Calculated properties

| compound | method | net Bader charge on the adsorbate [e] | work function change on adsorption (one adsorbate per 1.19 nm²) [eV] | highest harmonic wavenumber of the adsorbate [cm-1] |
|---|---|---|---|---|
| CCCH2CH2CO* on Ir(100) | rev-vdW-DF2 | -0.93 | -0.69 | 2991 |